DFT results

Crystal & Symmetry & Method & Remark & Result \\
\hline
FeN₄ & #2 & mBEEF & - & magnetization M 0.00 μB per atom \\
Ag₃InAl₆ & #164 & optB86b-vdW & doubtful & density of states within about 0.2 eV of the Fermi energy 0.340 states/eV per atom \\